Calculated properties

OH-terminated amorphous HfO2 (6.7 OH nm⁻²), reaction O-AlCl2* + H2O → O-AlCl(OH)* + HCl (co-reactant's ligand exchange; following O-H* + AlCl3 → O-AlCl2* + HCl; the grafted Al is bonded to one O and one OH of the surface), computational cell spanning 1.19 nm^2; HSE06-D3(BJ)//r2SCAN+rVV10 (remark: r2SCAN+rVV10 missed its lab check on barriers; a lower path may exist; one patch of a glass that a learned potential made; the barrier may be largely the molecule's release from another site); intrinsic activation energy (adsorbed state to transition state) 1.11 eV; energy of the transition state with respect to the infinitely separated reactants 0.26 eV; reverse barrier from the adsorbed products 0.22 eV; overall Ea (max. rise from any state to a later state, incl. desorption) 1.33 eV
gaseous SiI(NMe2)2, name: bis(dimethylamido)iodosilicon; G0W0@ωB97X-D3(BJ)//ωB97X-D3(BJ) (remark: not checked against measurements); vertical ionization energy from occupied level 13 (counted from the HOMO, degenerate levels as one) 14.2 eV; vertical ionization energy from occupied level 14 (counted from the HOMO, degenerate levels as one) 15.2 eV; vertical ionization energy from occupied level 15 (counted from the HOMO, degenerate levels as one) 15.5 eV; vertical ionization energy from occupied level 16 (counted from the HOMO, degenerate levels as one) 15.8 eV; vertical ionization energy from occupied level 17 (counted from the HOMO, degenerate levels as one) 16.3 eV; vertical ionization energy from occupied level 18 (counted from the HOMO, degenerate levels as one) 17.3 eV
wurtzite AlN, S replacing N adjacent to Hf replacing Al (S_N–Hf_Al), charge 0, spin 1, about C3v symmetry, nucleus: Al with 4 N at 1.89 to 1.93 Å, 4.39 Å from the atom with the most spin; HSE06 hybrid DFT; ²⁷Al nuclear quadrupole coupling constant (NQCC) 4.29 MHz; ηQ 0.00; spin density integrated over the atom's Voronoi cell 0.009 electrons; d-orbital spin population in the atom's PAW sphere 0.002 electrons
(2×1)-reconstructed Si(100) surface with one Si–OH and one Si–H per dimer, all Si–OH on the same side of the row, Hf atom (in C16H41HfN4; bonded to 4 N, and to O of the surface) of reacted Hf(NEt2)4 (turned into C16H41HfN4 (with H from the slab, on O)), at a coverage of 0.42/nm²; r2SCAN ΔSCF on r2SCAN+rVV10 geometries (remark: not checked against measurements; the surface is metastable, as it has a lower form; other products may be lower; less sure for a transition metal in a compound); core-level Hf 4f7/2 binding-energy shift (relative to Hf bonded to 4 N in gaseous Hf(NEt2)4) 0.12 eV; initial-state part of the Hf 4f7/2 shift (relative to Hf bonded to 4 N in gaseous Hf(NEt2)4) 1.10 eV; final-state (screening) part of the Hf 4f7/2 shift (relative to Hf bonded to 4 N in gaseous Hf(NEt2)4) -0.98 eV
clean zincblende ZnS(110), etch step CH3F(g) → CH3 (on 1 S) + F (on 1 Zn) (CH3F breaking its C-F bond), in-plane supercell area: 1.22 nm2; transition-state theory on rev-vdW-DF2//r2SCAN+rVV10 (remark: not checked against measurements); log10 of the rate per empty site in s⁻¹ for gas-phase reactant at 1 Torr crossing the barrier at 25 °C -10.6; log10 of the rate per empty site in s⁻¹ for gas-phase reactant at 1 Torr crossing the barrier at 250 °C -5.3; log10 of the rate per empty site in s⁻¹ for gas-phase reactant at 1 Torr crossing the barrier at 600 °C -2.3; log10 of the surface reaction rate constant in s⁻¹ at 25 °C, from the adsorbed state -6.1; log10 of the surface reaction rate constant in s⁻¹ at 250 °C, from the adsorbed state 1.4; log10 of the surface reaction rate constant in s⁻¹ at 600 °C, from the adsorbed state 5.4
Re(0001) with adsorbed CO and no other surface species or termination layer, 0.95 intact molecules per nm²; RPBE (remark: the same calculation in r2SCAN+rVV10 missed its lab check); adsorption energy, defined as E(adsorbate/surface) − E(surface) − E(free adsorbate) -1.54 eV
C [Fd-3m], Li on C's site, charge -1, spin 1, about Cs symmetry, nucleus: C with 3 C at 1.47 to 1.49 Å and 1 Li at 1.68 Å, 2.85 Å from the atom with the most spin; HSE06 hybrid DFT; smallest-magnitude principal value of the ¹³C hyperfine tensor 6.38 MHz; ¹³C hyperfine tensor eigenvalue with the second-largest absolute value 6.57 MHz; largest-magnitude principal component of the carbon-13 HFC tensor 28.6 MHz; part of the ¹³C hyperfine constant a_iso due to core-electron spin polarization -8.21 MHz
alpha-Al2O3, Zr replacing Al adjacent to Hf replacing Al (Zr_Al–Hf_Al), charge -1, spin 1/2, about C1 symmetry, nucleus: Al with 6 O at 1.74 to 2.06 Å, 3.33 Å from the atom with the most spin, mean of 2 alike; DD-PBE0 on HSE06 geometries (remark: the isotropic part lacks core polarization); ²⁷Al Fermi contact coupling A_iso 18.2 MHz; b(²⁷Al) = (A∥ − A_iso)/2 1.09 MHz
BH2OC(CH3)(CHC(CH3)(O))* → acac* + BH2* on Rh(100), acac: acetylacetonate; optB88-vdW//rev-vdW-DF2 (remark: the same calculation in rev-vdW-DF2 missed its lab check; further bonds break past the saddle); energy of the activated complex relative to the reactant in the gas phase -1.25 eV
SiHCl3* on Si-terminated RhSi(011) (MnP prototype, b < a < c) at a preadsorbed Cl coverage of 7.6 nm⁻², periodic surface cell of 1.58 square nanometres; r2SCAN+rVV10//rev-vdW-DF2 (remark: the same calculation in rev-vdW-DF2 missed its lab check on clean surfaces); energy of adsorption (negative = exothermic) -0.35 eV
zinc-blende GaP [F-43m], interstitial H adjacent to O replacing P (H_i–O_P), charge +1, spin 1/2, about Cs symmetry, nucleus: P with 4 Ga at 2.34 to 2.36 Å, 2.34 Å from the atom with the most spin; HSE06 hybrid DFT (remark: this charge is never the stable one; the isotropic part lacks core polarization); smallest-magnitude principal value of the ³¹P hyperfine tensor 30.3 MHz; median-magnitude eigenvalue of A(³¹P) 33.4 MHz; ³¹P principal hyperfine coupling constant (largest in magnitude) 69.6 MHz
B4 OZn, N replacing O adjacent to Ag replacing Zn (N_O–Ag_Zn), charge +3, spin 1/2, about Cs symmetry, nucleus: Zn with 3 O at 1.89 to 1.93 Å, 2.82 Å from the atom with the most spin, mean of 2 alike; HSE06 hybrid DFT (remark: the isotropic part lacks core polarization); ⁶⁷Zn HFC tensor eigenvalue of least magnitude 1.48 MHz; intermediate-magnitude principal value of the ⁶⁷Zn hyperfine tensor 2.20 MHz; ⁶⁷Zn principal hyperfine coupling constant (largest in magnitude) 5.07 MHz
low-density amorphous structure of InGaZnO4 at 5.24 grams per cubic centimetre, Zn atom (bonded to 4 O; 3.35 Å from the defect) at an O vacancy (charge +2; the missing O was bonded to 1 In, 1 Ga and 1 Zn; nearest metals Ga at 2.4 Å, In at 2.5 Å, Zn at 2.6 Å, Ga at 2.8 Å and Zn at 3.3 Å); LAK on r2SCAN geometries (remark: such values missed their lab check; a learned potential made the glass; the sign means little, as η is near 1); C_Q(⁶⁷Zn) 30.6 MHz
low-cristobalite SiO2(101) carrying 4.9 single (Q³) SiOH groups per 100 Å², reaction O-SiHMe2* + NH3 → O-SiMe2(NH2)* + H2 (co-reactant's ligand exchange; following O-H* + SiH2Me2 → O-SiHMe2* + H2; the grafted Si is bonded to one O of the surface), computational cell spanning 1.63 nm^2; transition-state theory on HSE06-D3(BJ)//r2SCAN+rVV10 (remark: r2SCAN+rVV10 missed its lab check on barriers); base-10 logarithm of the forward reaction rate constant (s⁻¹) from the adsorbed complex at 300 °C -1.3; base-10 logarithm of the forward reaction rate constant (s⁻¹) from the adsorbed complex at 400 °C 0.5
Al/Rh-terminated RhAl(110) with one Rh atom 4.3 Å below the surface replaced by Pd; r2SCAN+rVV10 on rescaled rev-vdW-DF2 geometries (remark: the same calculation in rev-vdW-DF2 missed its lab check on pure metals); E_f(Pd_Rh) with respect to solid Pd and Rh 0.68 eV
gaseous TaH2F3; ωB97X-D3(BJ); molecular dipole moment 0.05 D
Si3H8 adsorbed on Si-terminated Mo3Si(110) precovered with 8.9 Si per nm², 1.35 nm² cell; optB88-vdW//rev-vdW-DF2 (remark: the same calculation in rev-vdW-DF2 missed its lab check on clean surfaces); energy of adsorption (negative = exothermic) -0.71 eV
aqueous cleavage of the Si-C bond of SiH-CH2 at a corner of the cage Si4(CH2)6, whose other corners bear H (a cluster model of SiC) by water, microsolvated by 3 additional waters, in pure water, associative channel; PBE0-D3(BJ)/SMD//B3LYP-D4 (remark: this method missed its lab check); ΔG‡ at 25 °C (maximum rise in G from the reactants or any prior minimum) 215.8 kJ/mol; decadic logarithm of the Eyring–Polanyi rate per bond in s⁻¹ at 25 °C in neat water -25.0
sphalerite ZnTe, B on Zn's site, charge +1, no free-carrier scattering, 1e20 defects/cm³; r2SCAN + T-matrix and Boltzmann transport (remark: this method missed its lab check on dopants that give free carriers; the defect's scattering is probably a little low); LTC at room temperature with the defect modelled solely by changes in interatomic force constants 14.5 W/m-K
a-Ga2O3, O atom (bonded to 3 Ga; 2.85 Å from the defect) at interstitial H (charge -1; as a hydroxyl; nearest metals Ga at 2.4 Å, Ga at 2.6 Å, Ga at 2.6 Å, Ga at 2.7 Å and Ga at 2.8 Å); LAK on r2SCAN geometries (remark: such values missed their lab check; a learned potential made the glass; metals trap two of the electrons; includes a lasting rearrangement of the glass); ¹⁷O NMR quadrupolar coupling parameter C_Q 4.84 MHz
Ni(tmeda) adsorbed on Al-terminated Ni2Al3(10-11), tmeda: tetramethylethylenediamine; optB88-vdW//rev-vdW-DF2 (remark: the same calculation in rev-vdW-DF2 missed its lab check); formation energy relative to Ni(s), CH4(g), NH3(g) and H2(g) 3.67 eV
the gas-phase ligand exchange TaHCl4 + AlH3 → TaH2Cl3 + AlH2Cl; r2SCAN-D4//ωB97X-D3(BJ) (remark: not checked against measurements); ΔH of reaction at 298 K -15.8 kJ/mol
Zn_Ni substitutional defect in amorphous Ni60Nb40, average over sites; r2SCAN meta-GGA (remark: not checked against measurements; a learned potential made the glass; only 2 sites gave a value; sites were chosen for an easy hop of the host's atom); Eb(solute–V_Ni), neighbouring pair, positive for attraction 0.09 eV; Em into a neighbouring V_Ni 0.12 eV
N diffusion into the stepped Ru(10-15) surface, θ_N = 4.9 nm⁻² (5 atoms/cell), least-bound adatom, IS: lowest on-surface minimum, FS: lowest subsurface minimum at depth ≤ 2.15 Å, rest of the adlayer still adsorbed; BEEF-vdW on rescaled rev-vdW-DF2 geometries (remark: not checked against measurements; a lower route may have been missed); overall electronic energy barrier (w/o ZPVE) 1.63 eV
amorphous indium gallium oxide with an atomic In:Ga ratio of 1:5, hydroxyl's O at interstitial H (charge +1); r2SCAN ΔSCF (remark: a learned potential made the glass; without the cell's charged background, about 0.2 eV higher per unit of positive charge; some sites include a lasting rearrangement of the glass); ΔBE(O 1s) vs. the defect-free film's O mean, avg. of the 4 sites bonded to 1 In + 2 Ga 1.41 eV
shorted thin-film capacitor of wurtzite-structured Al0.67Sc0.33N(0001) with Ti-terminated TiN(111) as top and bottom electrodes, 8 cation planes thick, ordered alloy with zigzag chains of the rarer cation, rock-salt TiN strained to fit the film, abrupt single-domain model, polarized from bottom to top, with one N vacancy in the layer of cation plane 2 from the bottom, one per 55 Å², neutral cell, planes counted from the interface that the polarization points away from; r2SCAN+rVV10 (remark: not checked against measurements; the electrode is strained by up to 5.6%); local density of states at the Fermi energy in cation plane 7 0.0057 per eV per cation; local density of states at the Fermi energy in cation plane 8 0.020 per eV per cation
4H-CSi [P6_3mc], interstitial H adjacent to a missing Si atom (H_i–v_Si), Si_k site, net magnetic moment 1 μB when the charge is -2 and 0 μB when it is -3; r2SCAN meta-GGA; generalized coordinate change ΔQ, charge states -2/-3 0.70 amu^½ Å; largest shift in atomic position between the relaxed -2 and -3 charge states 0.07 Å
clean Cu(111) surface, Si atom (bonded to 4 O) of intact adsorbed Si(OMe)4, at a coverage of 1.14/nm²; r2SCAN ΔSCF on r2SCAN+rVV10 geometries (remark: its lab check passed, but had no case like this; the hole is probably overscreened in this small cell); Si 2p3/2 core-level binding energy relative to EF (calibrated against one experimental peak) 103.02 eV
amorphous gallium zinc oxide with an atomic Ga:Zn ratio of 5:1, O atom (bonded to 2 Ga and 1 Zn; 3.92 Å from the defect) at an O vacancy (charge 0; the missing O was bonded to 3 Ga; nearest metals Ga at 1.5 Å, Ga at 1.7 Å, Ga at 2.4 Å, Ga at 3.1 Å and Ga at 3.4 Å); r2SCAN meta-GGA (remark: not checked against measurements; a learned potential made the glass; with the core hole its sign may differ); O 1s binding energy shift in the initial-state approximation, relative to the O mean in the pristine film -0.61 eV; initial-state O 1s core-level binding energy shift relative to the same atom in the defect-free structure -0.28 eV
wurtzite GaN [P6_3mc], P replacing N adjacent to F replacing N (P_N–F_N), charge +2, Cs symmetry, local vibrational mode: the highest of 4, in a phonon gap; RPBE at r2SCAN's lattice (remark: its lab check passed, but had no case like this); harmonic wavenumber for a supercell of 72 lattice sites with single-k-point sampling 506 cm^-1
substitutional C on an O site with added H near the amorphous Al2O3/amorphous In3GaZn2O8 interface, 0.3 Å deep in a-Al2O3, measured from interface 1; r2SCAN meta-GGA (remark: one site in one model; one charge is only metastable; includes a wider rearrangement of the stack; its depth differs with its charge; the same calculation in HSE06 missed its lab check); Et − Ev (+3/+2), a-In3GaZn2O8 3.13 eV; Et − Ev (+1/0), a-In3GaZn2O8 2.40 eV
B2Zr [P6/mmm], cleavage along the (11-20) plane, AlB2-type, cleaved between atomic planes spaced 1.58 Å apart, both surfaces Zr/B-terminated; RPBE on rescaled r2SCAN geometries (remark: not checked against measurements); relaxed cleavage energy (sum over both faces, 1×1 cell) 6.49 J/m2; rigid W_sep (both faces together, unrelaxed) 6.82 J/m2; σ_max of the rigid traction–separation curve (estimated at the r²SCAN peak position) 52.8 GPa